- film of SiO2 on (110) Si0.75Ge0.25 fully strained to Si, Si atom (bonded to 3 O at 1.62 to 1.64 Å and 1 Si at 2.41 Å; 1.3 Å from the defect's centre; 2.6 Å into the amorphous SiO2 from the interface) at an O vacancy (charge 0; 3.4 Å into the amorphous SiO2 from the interface) in a stack: r2SCAN ΔSCF on HSE06 geometries (remark: atoms' shifts narrowly missed their lab check; one small model of the interface; the frozen core made Si's shifts 12% too large in test molecules; includes this model's interface dipole) Si 2p binding energy shift referenced to the average in the interior of defect-free Si0.75Ge0.25 3.14 eV
- reaction of WCl3I3 with HI to form WCl2I4 and HCl in the gas phase: ωB97M-V//ωB97X-D3(BJ) (remark: this method missed its lab check on transition metals' reaction enthalpies) heat of reaction ΔH at 298 K 7.3 kJ mol⁻¹, ΔG of reaction at 100 °C and 1 bar 7.2 kJ mol⁻¹, ΔG of reaction at 200 °C and 1 bar 7.3 kJ mol⁻¹, ΔG of reaction at 300 °C and 1 bar 7.5 kJ mol⁻¹, ΔG of reaction at 400 °C and 1 bar 7.7 kJ mol⁻¹
- slab model of the orthorhombic Pca21 Hf0.5Zr0.5O2 (001) surface (free-standing, 7 cation layers), bulk polarization along c, layer-by-layer Hf/Zr ordering, no adsorbates, face labels follow the as-cut polarization: one-shot HSE06 on r2SCAN+rVV10 orbitals and geometries (remark: not checked against measurements; the film left that phase as it relaxed, and what it became depends on the search) surface excess energy per unit area relative to the parent crystal, averaged over both sides 1.294 J/m2, relative energy ΔE referenced to monoclinic P21/c bulk 371.9 meV per cation
- W(110) with no preadsorbed species, band of the Hf-Cl stretch of Cl bonded to Hf and W (one mode per cell) at the reacting site after the step HfCl4 → HfCl3* + Cl*, slab model with a cell area of 1.1 nm²: rev-vdW-DF2 (remark: the product may have lower forms) mean bond length ⟨r⟩ of the stretching bonds 2.433 Å
- first TS of the aqueous Al(OH)2(H2O)-PH2 + HBr reaction (Al-P bond breaking, cluster model of AlP), 3 further explicit waters, etchant at 1 mol/L, its parts already together, a path on which the metal first binds the new group; at this point: H transfer: B3LYP-D4/C-PCM length of the Al–P bond to the leaving group 2.380 Å, abs(ν_imag) 1133 1/cm
- monolayer HfSe2 on a polar monolayer of α-In2Se3-type In2S3, 1×1 on 1×1 cells, the polar layer strained to fit, the polar layer's dipole away from HfSe2, which lies on its sixfold side: r2SCAN+rVV10 (remark: not checked against measurements) change in electrostatic potential from the vacuum below to the vacuum above -1.615 V
- diffusion of Mg through the fcc Al lattice: DFT (PBEsol) (remark: the same calculation in r2SCAN missed its lab check) Q_d, including any defect formation 1.33 eV
- amorphous phase of Hf2Si2O5N2, reaction Si-N + HBr → Si-Br + H-N of one molecule with one Si-N bond, at one 1.78 Å bond picked for a low product and as typical, with the attacked Si bonded to 3 O and 1 N, and the leaving N to 3 Si at angles of 116° and 120° to the bond: r2SCAN+rVV10 (remark: this method missed its lab check on reaction energies; a learned potential made the glass; the search is unsure in glasses with a metal; the molecule falls apart with next to no barrier) Δ_rE relative to the infinitely separated molecule and glass, negative if exoergic -0.54 eV
- aqueous cleavage of the Si-Si bond of SiH(OH)-Si on an edge of a ten-atom cage cut from silicon and capped with H, as on a (100) face (a cluster model of silicon) by acid hydrolysis with H3O⁺, reactants plus 3 explicit H2O, etchant conc. 1 M, direct non-adduct route: r2SCAN-D4/SMD//B3LYP-D4 (remark: this method missed its lab check; in ωB97M-V/SMD it lies below a neighboring minimum, so is no barrier from that side; probably too high, as the hydronium must stay beside the bond) Gibbs energy ΔG at 25 °C of transition state 2 (2 hydrogen transfers) referenced to infinitely separated reactants 106.0 kJ mol⁻¹
- transition state in the aqueous cleavage of the Si-Si bond of SiH2(SiH3)-SiH3 (a cluster model of silicon) by water, 2 further explicit waters, in pure water, direct path with no adduct; at this point: Si-O forms, Si-Si breaks and H transfer: ωB97M-V/SMD//B3LYP-D4 Wiberg bond order (WBO) of the silicon–silicon bond to the leaving group 0.37, IAO charge on the central Si atom 0.70 e, IAO charge on the leaving Si -0.13 e, Si-O WBO (bond being formed) 0.62
- hydroxylated monoclinic ZrO2(-111), with 4.5 bridging OH per nm², surface Zr atom (bonded to 6 O, and to O of the adsorbate; 1.3 Å below the adsorbate-free surface's top heavy atom) beside the adsorbed product of the step O-Hf(NEtMe)3* + H2O → O-Hf(NEtMe)2(OH)* + HNEtMe (earlier: Hf(NEtMe)4 binds at O-H and loses NEtMe as HNEtMe), coverage 0.75 per nm²: r2SCAN+rVV10 (remark: the product may have lower forms) minimum bond distance r_min(Zr–O) 2.06 Å, longest Zr-O bond distance 2.24 Å, substrate–adsorbate bond distance d(Zr–O) 2.21 Å
- F-terminated Si(100)-(2×1) (one F per dimer atom), C atom (bonded to 3 H and N; C-N 1.47 Å; one of 3 alike) of intact adsorbed HfCp(NMe2)3, adsorption density 0.85 nm⁻²: r2SCAN ΔSCF on r2SCAN+rVV10 geometries (remark: its lab check passed, but had no case like this; partly dissociated, with a bond stretched by over 18%; at best metastable, as a reacted form is lower) BE(C 1s) relative to E_vac of the surface prior to adsorption (single-line experimental calibration) 291.31 eV